DFT results

r²SCAN gives AuBi3O6 [P2/m] an energy of formation of -1.02 eV per atom.